With MS1, we obtain for neutral Cᵢ in MgZr₃Pd₁₂ (P4/mmm) (32-atom simulation cell) an electronic density of states near the Fermi level (within about 0.4 eV) of 0.389 states/eV per atom.

Calculations on neutral Bᵢ in LaYSbO₂ (I4mm) (25-atom simulation cell) with r2SCAN yield an electronic density of states near the Fermi level (within about 0.4 eV) of 0.058 states/eV per atom.